First-principles data

Task: estimate the HISS result for a (11-20) slab of AuCsF6 (space group R-3) (8.0 Å thick).
Answer: IP 11.44 eV

Q: What does WC give for Ga_Cu^{0} in GaCu2La2 (space group C2/m) (periodic cell with 35 atoms)?
A: The N(E) within ~0.4 eV of EF is 0.887 states/eV per atom.

Task: estimate the r2SCAN+rVV10 result for TiHf6C5N2 (space group Cm) (remark: doubtful: the average over energy may be far from the value at the Fermi level itself, and can even change the other way).
Answer: N(E) within ~0.4 eV of EF 0.181 states/eV per atom

Q: What does HSE06 give for Mn2MoSi (space group C2/m)?
A: The mean atomic volume is 11.7 Å^3/atom.

Q: What does PBEsol give for Zn_In in SnIn2La (space group P4/mmm) (site fraction 1/16)?
A: The N(E) within ~0.4 eV of EF is 0.502 states/eV per atom.

Q: What does PBEsol give for the (0001) surface of Ir3Rh (space group P63/mmc) (4.4 Å film)?
A: The N(E) within ~0.2 eV of EF is 1.457 states/eV per atom.

Task: estimate the r2SCAN+SOC result for As_Ge in Ni3PtGeSi3 (space group R3) (site fraction 1/4) (remark: doubtful: it includes the strain energy of another functional's geometry).
Answer: ΔE_sub 0.47 eV

Q: What does HLE17 give for a (11-20) slab of FeRuSrO6 (space group P312) (7.6 Å thick)?
A: The magnetic moment is 0.37 μB/atom.